Calculated properties

We ran ωB97M-V//ωB97X-D3(BJ) on dissociative electron attachment to gas-phase PO(OH)2 yielding O⁻ and P(OH)2 (remark: not checked against measurements) and found that its thermodynamic threshold energy at 0 K is 3.86 eV.
When dissociative electron attachment to gas-phase VO(NH2)2 forming NH2⁻ and VO(NH2) is calculated with r2SCAN-D4//ωB97X-D3(BJ) (remark: not checked against measurements), the thermodynamic threshold energy at 0 K is 3.76 eV.
When the reaction Hf(OH)4(g) + e⁻ → Hf(OH)3(g) + OH⁺(g) + 2e⁻ is calculated with PBE0-D3(BJ)//ωB97X-D3(BJ) (remark: not checked against measurements), the thermodynamic threshold energy at 0 K is 18.42 eV.
When the gas-phase dissociative ionization e⁻ + SiMe3F → SiMe3 + F⁺ + 2 e⁻ is calculated with B2GP-PLYP-D3(BJ)//ωB97X-D3(BJ) (remark: not checked against measurements), the thermodynamic threshold energy at 0 K is 24.19 eV.